First-principles data

baddeleyite (zirconium(IV) oxide) by r2SCAN -> shear modulus G 91.6 GPa, tensile modulus 237 GPa, Poisson's ratio 0.29, density 5.78 g/cm^3, modulus of hydrostatic compression 176 GPa, universal elastic anisotropy index 0.74 [experimental value: shear modulus = 96.3 GPa (monoclinic, polycrystal, 298 K), Young's modulus = 250 GPa (monoclinic), Poisson's ratio = 0.3 (monoclinic, ceramic), density = 5.68 g/cm³ (α), bulk modulus = 210 GPa (ZrO2 type, 7-coordinated)]
In5Zn3Ba2 (Ibam) by r2SCAN -> shortest Zn–In distance 2.72 angstrom, shortest Ba–In distance 3.54 angstrom
LiFePt6 (Fm-3m) by r2SCAN -> magnetization 0.44 T, Fermi-level spin polarization 8 %
LiCmMo2O8 (I-4) by r2SCAN -> net magnetic moment 0.00 μB per formula unit
SnLa3O (P-1) by r2SCAN+rVV10 -> incompressibility 45 GPa
InPd2Ti2 (P4_2/mnm) by r2SCAN -> DOS(EF) 0.67 per eV per atom
C16H12N2OS (P-1) by HSE06 -> computed VBM–CBM gap 3.62 eV
Ga4Au3Ca2Ge (P-4m2) by r2SCAN -> absorptive part of the interband relative permittivity at 3 eV 11, absorptive part of the interband relative permittivity at 5 eV 5.5
AlCo2Hf2 (Cmmm) by r2SCAN -> avg. Bader charge (Hf) 1.37 e, avg. Bader charge (Co) -1.75 e, avg. Bader charge (Al) 0.76 e
Hg2CuCaF8 (P-1) by r2SCAN -> net magnetization 0.08 μ_B/atom
LiLa2InS5 (Cmc21) by r2SCAN -> atomic volume 22.3 A^3/atom
GdIrBr6 (C2) by r2SCAN+rVV10 -> mean Gd spin magnetic moment including the spin polarization it induces 7 μ_B